DFT results

[MACE-MPA-0 (machine-learned potential)] Mo3WTaN5 (space group P3m1, no. 156), Mn_W center, 1 in 4: substitutional energy = -0.20 eV